Calculated properties

| crystal | symmetry | method | result |
|---|---|---|---|
| Sc2MgRh5Si2 | P4/mbm | DFT-r2SCAN | unscreened plasma energy of free electrons 3.28 eV; least unscreened plasma energy over polarisations 1.58 eV; lowest plasmon 18.70 eV; plasmonic quality −ε1/ε2 at 633 nm 0.14; sunlight absorbed by an opaque piece 43 %; daylight through a 10 nm film 32 % |
| PdPtZn2 | P4/mmm | DFT-r2SCAN | states at Fermi level with spin-orbit coupling 0.21 per eV per atom |
| Ca3CrN3 | Cmcm | DFT-r2SCAN | elastic constant (C44) 55.2 GPa; elastic constant (C55) 46.3 GPa; elastic constant (C66) 54.3 GPa |
| SrAg3Sn | Cm | DFT-r2SCAN | mean Bader charge (Sr) 1.45 e; mean Bader charge (Ag) -0.42 e; mean Bader charge (Sn) -0.19 e |
| ScTiTe4 | P2/m | r2SCAN+rVV10 | resistivity times mean free path along worst axis 45.0 ×10⁻¹⁶ Ω m² |
| Ca5Pd6Sn6 | Im-3m | DFT-r2SCAN | plasma frequency 4.00 eV; rms Fermi velocity 6.85 ×10⁵ m/s; resistivity times mean free path 22.3 ×10⁻¹⁶ Ω m² |
| La2Rh5Zn2Bi | P4/mbm | DFT-r2SCAN | quadrupole coupling size (Zn) 21.2 MHz; highest NQR line (Zn) 6.34 MHz; field gradient Vzz (Bi) 20.5 ×10²¹ V/m²; field gradient's asymmetry (Bi) 0.00; quadrupole coupling size (Bi) 209 MHz; highest NQR line (Bi) 34.9 MHz |
| Rb7N12Se | R-3 | DFT-r2SCAN | formation energy -0.31 eV/atom |
| Ta3Mo3B4 | Amm2 | DFT-r2SCAN | colour CIELAB (L*) 77; colour CIELAB (a*) 1; colour CIELAB (b*) -2; colour CIELAB (C*) 2 |
| Ba7AgGa5Se15 | P31c | r2SCAN+rVV10 | electron mass (in the ab plane) 0.32 m_e; electron mass (along c) 0.35 m_e |
| Eu3SbO6 | R-3 | DFT-r2SCAN | nearest neighbours (Sb–O) 2.01 Å; nearest neighbours (Eu–O) 2.36 Å |
| Y4Ni2Ge4Bi | C2/m | DFT-r2SCAN | states at the Fermi level 0.35 per eV per atom |
| Ba2Pt2GaSn3 | Cm | DFT-r2SCAN | states at the Fermi level per eV per atom of its element (Ba 5d) 0.34; states at the Fermi level per eV per atom of its element (Pt 5d) 0.22; states at the Fermi level per eV per atom of its element (Ga 4s) 0.073; states at the Fermi level per eV per atom of its element (Ga 4p) 0.39; states at the Fermi level per eV per atom of its element (Sn 5s) 0.040; states at the Fermi level per eV per atom of its element (Sn 5p) 0.37 |
| potassium orthosilicate | P21/c | DFT-r2SCAN | mean Bader charge (K) 0.83 e; mean Bader charge (Si) 3.27 e; mean Bader charge (O) -1.64 e |
| sodium aluminum hydride | Cmcm | DFT-r2SCAN | electron density of states mass 1.6 m_e; effective density of conduction states at 300 K 5.1e+19 per cm³; distance to the next conduction band 0.00 eV; hole mass 1.8 m_e; hole density of states mass 7.8 m_e; effective density of valence states at 300 K 5.5e+20 per cm³ |
| Ca2MnGa3 | Cmcm | DFT-r2SCAN | mean Bader basin volume (Ca) 14.3 Å³; mean Bader basin volume (Mn) 18.2 Å³; mean Bader basin volume (Ga) 24.7 Å³ |
| K4LiNp3O12 | Im-3m | DFT-r2SCAN | electron density of states mass 28 m_e; effective density of conduction states at 300 K 3.8e+21 per cm³; distance to the next conduction band of its spin 0.48 eV; hole density of states mass 30 m_e; effective density of valence states at 300 K 4.1e+21 per cm³; distance to the next valence band of its spin 0.73 eV |
| MgSnAsP | I212121 | GW (G0W0 from r2SCAN) | computed band gap 1.89 eV |
| C10H15Br2Cl3O | P21 | r2SCAN+SOC | valence spin splitting 0.00 meV; conduction spin splitting 0.00 meV |
| Tl3PaBr7 | Cm | r2SCAN+rVV10 | formation energy -1.27 eV/atom |
| LaGaAl2 | Amm2 | DFT-r2SCAN | elastic constant (C44) 27.7 GPa; elastic constant (C55) 58.1 GPa; elastic constant (C66) 68.4 GPa |
| Cr2CAs | P63/mmc | DFT-r2SCAN | interband ε2 (0.5 eV) 31; interband ε2 (0.75 eV) 37; interband ε2 (1 eV) 25; interband ε2 (1.25 eV) 24; interband ε2 (1.5 eV) 23; interband ε2 (2 eV) 26 |
| RaGdMn2O5 | P4/mmm | r2SCAN+U | unscreened plasma energy of free electrons 2.62 eV; least unscreened plasma energy over polarisations 0.02 eV; lowest plasmon 1.45 eV; interband onset 3.08 eV; width of clear window above plasmon 1.63 eV; sunlight absorbed by an opaque piece 74 % |
| Ca2Au6Ga | P-3m1 | DFT-r2SCAN | formation energy -0.59 eV/atom |
| HfTiSnO6 | P42nm | DFT-HSE06 | computed least direct gap 3.70 eV; computed band gap with spin-orbit coupling 3.71 eV; computed least direct gap with spin-orbit coupling 3.71 eV |
| As2Te2Se | R-3m | r2SCAN+rVV10 | electron mass (in the ab plane) 0.098 m_e; electron mass (along c) 0.34 m_e |
| AuIrTe2 | R-3m | r2SCAN+rVV10 | gap slope with pressure -19.6 meV/GPa; computed gap slope with log volume 1.70 eV; computed least direct gap slope with log volume -0.02 eV; hydrostatic bulk modulus 86.5 GPa |
| NaCeMnS3 | Pnma | DFT-r2SCAN | formation energy -1.74 eV/atom |
| Sr2MoO5 | C2/m | r2SCAN+SOC | valence spin splitting 0.00 meV; valence spin splitting coefficient α 0.00 eV Å; conduction spin splitting 0.00 meV; conduction spin splitting coefficient α 0.00 eV Å |
| C5H11CoNO7S | P21 | r2SCAN+rVV10 | elastic constant (C46) -0.6 GPa |
| RaGd2CoO5 | Immm | r2SCAN+U | mean electron effective mass 0.86 m_e |
| C10H9ClN2O4 | Pc | r2SCAN+rVV10 | computed band gap 3.04 eV |